{"formula": "HfO2", "sg": "Pca2_1", "case": "F incorporated on the O sublattice neighboring a Hf monovacancy, in its lowest form at each charge", "xc": "HSE06", "remark": "its two charges lie on unlike sites or axes; not checked against measurements", "ε(-1/-3) − Ev [eV]": 1.74, "pressure coefficient of the (-1/-3) transition level relative to the valence band maximum [meV/GPa]": 9, "linear pressure coefficient of E_CBM − ε(-1/-3) [meV/GPa]": 0}
{"formula": "gaseous WCl5(OiPr)", "case": "name: pentachloro(isopropoxo)tungsten", "xc": "binary-encounter-Bethe (BEB) theory on Hartree-Fock orbitals with an ωB97M-V threshold", "remark": "not checked against measurements; Hartree-Fock's electronic state may differ from DFT's", "total electron-impact ionization cross section at 12 eV [Å²]": 0.542, "total electron-impact ionization cross section at 15 eV [Å²]": 2.86, "total electron-impact ionization cross section at 20 eV [Å²]": 9.14, "total electron-impact ionization cross section at 30 eV [Å²]": 18.2, "total electron-impact ionization cross section at 50 eV [Å²]": 26.0, "total electron-impact ionization cross section at 70 eV [Å²]": 27.7}
{"formula": "the gas-phase dissociative electron attachment e⁻ + BiF5 → BiF4 + F⁻", "xc": "PBE0-D3(BJ)//ωB97X-D3(BJ)", "remark": "not checked against measurements", "thermochemical threshold Eth(0 K) [eV]": -0.90}
{"formula": "gas-phase dissociative electron attachment e⁻ + Nb(NtBu)(OH) → Nb(OH) + NtBu⁻", "xc": "PBE0-D3(BJ)//ωB97X-D3(BJ)", "remark": "not checked against measurements; a ground state's spin is unsure", "thermochemical threshold Eth(0 K) [eV]": 4.94}
{"formula": "CoSi2", "sg": "Fm-3m", "case": "unsupported (111) film with a thickness of 1.23 nm, made, 12 atomic layers, both faces Si-terminated and cut 0.77 Å above the next Co layer, with 8.2 N atoms/nm² adsorbed in an ordered layer on the top face", "xc": "r2SCAN", "remark": "the adsorbed layer is unstable against desorbing as molecules", "relaxed d_1,2 (top layer = 1) [Å]": 0.996, "relaxed d_2,3 (top layer = 1) [Å]": 0.769, "relaxed d_3,4 (top layer = 1) [Å]": 1.511}
{"formula": "(110) face of silicon in which every outermost atom carries one hydrogen atom", "case": "GeH4 adsorbed, 1.25 nm² cell, gas at 10 Pa", "xc": "transition-state theory on HSE06-D3(BJ)//r2SCAN+rVV10", "remark": "not checked against measurements", "log₁₀ of the equilibrium fractional surface coverage of the undissociated molecule at 250 °C, reactions excluded": -8.2}
{"formula": "gaseous CoCl2(py)", "case": "py: pyridine", "xc": "ωB97M-V//PBE0-D3(BJ)", "ΔE(BS doublet − quartet) [kJ/mol]": 83.2}
{"formula": "polar orthorhombic (Pca21) ZrO2 with Sc on 6.25% of the cation sites, compensating vacancies on 1.56% of the O sites and uncompensated vacancies on 1.56% of the O sites", "case": "stress-free, one quasi-random Zr30Sc2O62 cell, single domain, axis 1 the long one and 3 along the polarization as counted from fluorite", "xc": "PBEsol", "remark": "not checked against measurements", "elastic constant C11 [GPa]": 349, "elastic constant C22 [GPa]": 359, "elastic constant C33 [GPa]": 355, "elastic constant C23 [GPa]": 124, "elastic constant C13 [GPa]": 113, "elastic constant C12 [GPa]": 143}
{"formula": "fluorinated α-Al2O3(1-102), with 8.2 terminal F and 8.2 bridging F per nm²", "case": "surface O atom (bonded to 4 Al; 2.4 Å below the surface's top heavy atom; one of 10 alike)", "xc": "r2SCAN ΔSCF on r2SCAN+rVV10 geometries", "remark": "its lab check passed, but had no case like this; the surface is metastable, as it has a lower form", "O 1s CEBE (vs. vacuum, calibrated to one measured line) [eV]": 541.37, "O 1s BE shift from the substrate signal [eV]": 0.21, "initial-state contribution to the substrate-referenced oxygen 1s binding-energy shift [eV]": -0.01, "core-hole screening contribution to the O 1s BE shift relative to the substrate signal [eV]": 0.22}
{"formula": "Al3Sc", "sg": "Pm-3m", "case": "free-standing 1.89 nm thick (111) film, 8 atomic layers, with 3.5 F atoms/nm² adsorbed in an ordered layer on the top face, 300 K, current along [10-1]", "xc": "RPBE on rescaled r2SCAN geometries", "remark": "not checked against measurements", "ballistic-limit G/W [G₀/nm]": 8.15, "Sharvin conductance per unit area [×10¹⁵ S/m²]": 0.330, "ballistic conductance per unit area relative to bulk": 0.588, "conductivity relative to bulk at the same constant relaxation time": 0.305, "ballistic conductance normalized to the clean-film value in the same crystallographic direction": 0.872}
{"formula": "C in place of one Ti atom in the top plane of the Si/Ti-terminated C54-TiSi2(131) surface", "case": "axes a < b < c, C relaxes off the site", "xc": "BEEF-vdW on rescaled rev-vdW-DF2 geometries", "remark": "the same calculation in rev-vdW-DF2 missed its lab check on pure metals; metastable, as the impurity lies lower away from the site", "substitution energy E_subst with CH4 gas minus 2 H2 as the C source and solid Ti as the Ti sink [eV]": 4.18, "seg. energy (ref. like site at depth 4.6 Å, negative favors this site) [eV]": -2.19}
{"formula": "the gas-phase reaction Ge(NiPr2)4 → Ge(NHiPr)(NiPr2)3 + propene", "xc": "transition-state theory on PBE0-D3(BJ)", "remark": "not checked against measurements", "common logarithm of the unimolecular rate coefficient in the high-pressure limit (s⁻¹), 200 °C": -15.9, "common logarithm of the unimolecular rate coefficient in the high-pressure limit (s⁻¹), 300 °C": -10.9, "common logarithm of the unimolecular rate coefficient in the high-pressure limit (s⁻¹), 400 °C": -7.3}
{"formula": "clean Mo(110)", "case": "reaction WF6 → WF5* + F*, 1.12 nm² cell, gas at 10 Pa", "xc": "transition-state theory on rev-vdW-DF2//r2SCAN+rVV10", "remark": "this method missed its lab check on sticking probabilities; a higher saddle may lie on the way; a lower path may exist; the adsorbed molecule has a nearly broken bond", "Arrhenius activation energy Ea with the adsorbed state as initial state, T = 250 °C [eV]": 0.59, "log10 of the rate constant from the adsorbed state in s⁻¹ at 250 °C": 7.0, "base-10 logarithm of the per-site forward rate in s⁻¹ at 250 °C, assuming no reverse reaction": 4.1}
{"formula": "amorphous InGaO_x (In/Ga = 3/1)", "case": "In atom (bonded to 6 O; 3.02 Å from the defect) at interstitial H (charge -1; as H on metal; nearest metals Ga at 1.5 Å, Ga at 3.0 Å, In at 3.0 Å, Ga at 3.1 Å and Ga at 3.2 Å)", "xc": "r2SCAN", "remark": "not checked against measurements; a learned potential made the glass; usually not the lowest form at this charge; without the cell's charged background, about 0.2 eV higher per unit of positive charge; with the core hole its sign may differ", "In 1s XPS binding energy shift (initial-state approximation) referenced to the mean of all In sites in the defect-free film [eV]": 0.07, "initial-state contribution to the In 1s binding energy shift, referenced to the same atom with no defect present [eV]": 0.09}
{"formula": "Sb substituting for one Si atom at a depth of 3.1 Å in Si-terminated PtSi(011)", "case": "axes b < a < c", "xc": "rev-vdW-DF2", "height of Sb relative to the top atomic plane of the clean surface [Å]": -2.88, "Δr(Sb) relative to the lattice site [Å]": 0.17, "r(Sb–nearest Pt) [Å]": 2.60, "r(Sb–nearest Si) [Å]": 3.03, "atoms-in-molecules (AIM) charge of antimony [e]": 0.84, "maximum host-atom displacement Δr_max [Å]": 0.38}
{"formula": "CCC adsorbed on the Al-terminated θ-CuAl2(001) surface", "xc": "rev-vdW-DF2", "remark": "the surface itself rearranges", "adsorbate net charge from Bader charge analysis [e]": -2.83, "adsorption-induced work function change at a coverage of one adsorbate per 1.46 nm² [eV]": 0.41, "top harmonic vibrational frequency of the adsorbed species [cm-1]": 1695}
{"formula": "amorphous In-Zn oxide (In:Zn = 1:3)", "case": "Zn atom (bonded to 4 O at 1.92 to 2.03 Å), defect-free, quenched sample 4", "xc": "r2SCAN", "remark": "such values missed their lab check; a learned potential made the glass", "QCC C_Q for Zn-67 [MHz]": -13.9, "asymmetry ηQ of the quadrupole coupling tensor": 0.57}
{"formula": "SiH2I2 on beta-Si3N4 (0001) having 6.0 OH/nm² plus 6.0 NH/nm²", "case": "coverage 0.67 per nm², intact", "xc": "ωB97M-V//r2SCAN+rVV10", "remark": "not checked against measurements; the surface is metastable, as it has a lower form", "adsorption energy E_ads (negative = exothermic) [eV]": -0.60}
{"formula": "InGaZnO4", "sg": "P2/m", "case": "vacancy of Ga next to interstitial H, with its cations ordered, net spin 1 μB at charge +1 and 0 μB at charge 0", "xc": "HISS", "remark": "one charge is never the lowest (negative U); such values missed their lab check", "vertical photoluminescence energy for electron capture at charge +1 [eV]": 0.42, "vertical absorption energy for exciting an electron from the defect at charge 0 to the conduction band [eV]": 3.63, "vertical emission energy for radiative hole capture at charge state 0 [eV]": 0.42, "vertical hole photoionization energy of the defect in charge state +1 [eV]": 3.63}
{"formula": "EtOH adsorbed on α-cristobalite SiO2(101) with 4.9 F per nm²", "case": "coverage 0.61 per nm², intact", "xc": "r2SCAN+rVV10", "remark": "not checked against measurements", "adsorption energy E_ads (negative = exothermic) [eV]": -0.49}
{"formula": "Si–N bond scission in Si(OH)3-NHBH2, a molecular model of SiBN, via acidic hydrolysis with H3O⁺ in water", "case": "3 further explicit waters, etchant at 1 mol/L, associative path", "xc": "DLPNO-CCSD(T)/CBS//B3LYP-D4 plus ωB97M-V/SMD solvation", "remark": "this method missed its lab check; the change with temperature is unreliable; probably too high, as the hydronium must stay beside the bond; ωB97M-V's Si-N barriers are far below those from measured etch rates", "log₁₀(k_TST/s⁻¹) per bond (80 °C, [etchant] = 1 M)": -1.9, "log₁₀(k_TST/s⁻¹) per bond (160 °C, [etchant] = 1 M)": -0.7}
{"formula": "nitrided 4H-SiC/SiO2 stack with (0001) and (000-1) interfaces", "case": "C atom (bonded to 1 H at 1.09 Å and 3 Si at 1.98 to 2.01 Å; 4.8 Å from the defect's centre; 0.5 Å into the amorphous SiO2 from the interface at the Si face (0001) of 4H-SiC) at interstitial H (charge -1; 5.3 Å into the amorphous SiO2 from the interface at the Si face (0001) of 4H-SiC) in a stack", "xc": "HSE06", "remark": "one small model of the interface; atoms move off their sites", "IAO partial charge on C in the ground state [e]": -0.79}
{"formula": "a-InGaZnO (In:Ga:Zn = 3:1:1)", "case": "O atom (neighbours In at 2.18 Å (which has 5 O), In at 2.22 Å (5 O), In at 2.36 Å (6 O), In at 2.39 Å (5 O); 2.61 Å from the defect) at an O vacancy holding one H (charge +1; as H on metal; the missing O was bonded to 3 In and 1 Ga; nearest metals Ga at 2.0 Å, In at 2.3 Å, In at 2.4 Å, In at 2.5 Å and In at 2.9 Å)", "xc": "LAK ΔSCF on r2SCAN geometries", "remark": "not checked against measurements; a learned potential made the glass; without the cell's charged background, about 0.2 eV higher per unit of positive charge", "EB(O 1s) − ⟨EB(O 1s, defect-free film)⟩ [eV]": -0.26}
{"formula": "gaseous Rh(EtCp)", "xc": "r2SCAN-D4//ωB97X-D3(BJ)", "remark": "the singlet is spin-contaminated, so the true gap may be twice this", "singlet–triplet splitting E(S) − E(T) [kJ/mol]": 23.7}